Ge(001) surface with a 2×1 surface unit cell and Cl termination, reaction SiH4(g) + Cl* → H* + SiH3Cl(g) (exchange with a surface group; the two bonds swap partners) at a surface Sn atom next to Ge, slab model with a 2.56 nm² lateral cell by r²SCAN+rVV10 → new H-Sn bond length in the product 1.70 Å